LuO(OH) (space group Pnma) was studied in r2SCAN, where its D_calc equals 7.60 g/cm3, its energy relative to competing phases equals 18 meV atom⁻¹ and its atomization energy per atom equals 5.91 eV atom⁻¹.

Fe3Al2Si3O12 (space group Cc) was studied in r²SCAN+U, where its D_calc equals 4.31 g/cm3 and its energy relative to competing phases equals -2 meV atom⁻¹. Experiment gives Fe3Al2Si3O12 (garnet, Ia-3d) a density of 4.318 g/cm³ (298 K).

Cu3GeNb3O11 (space group R-3c) was studied in r²SCAN+U, where its D_calc equals 5.94 g/cm3 and its energy relative to competing phases equals 25 meV atom⁻¹.

Within r2SCAN, Lu2MgPd2 (space group P4/mbm) is found to have a D_calc of 9.28 g/cm3, an energy relative to competing phases of 2 meV atom⁻¹, an atomization energy per atom of 4.50 eV atom⁻¹ and a Fermi-level density of states of 0.62 per eV per atom.

Al3(NH)(NH2)N2 (space group P21) was studied in r2SCAN, where its D_calc equals 2.50 g/cm3, its energy relative to competing phases equals 27 meV atom⁻¹ and its atomization energy per atom equals 4.78 eV atom⁻¹.

Within r²SCAN+U, Mn2ScTaO6 (space group R3) is found to have a D_calc of 6.10 g/cm3 and an energy relative to competing phases of 2 meV atom⁻¹.

Cu2As (space group P4/nmm) was studied in r2SCAN, where its D_calc equals 8.02 g/cm3, its energy relative to competing phases equals 10 meV atom⁻¹, its atomization energy per atom equals 3.54 eV atom⁻¹ and its Fermi-level density of states equals 0.32 per eV per atom.

Within r2SCAN, PdZr2Te4 (space group C2/m) is found to have a D_calc of 7.07 g/cm3, an energy relative to competing phases of 66 meV atom⁻¹, an atomization energy per atom of 4.42 eV atom⁻¹ and a Fermi-level density of states of 0.26 per eV per atom.